First-principles data

| crystal | symmetry | functional | interband part of Im ε(ω) at a photon energy of 3 eV | interband part of Im ε(ω) at a photon energy of 5 eV |
|---|---|---|---|---|
| tetragonal YIr₄Sn₆ | I4̄2m | r²SCAN | 20 | 12 |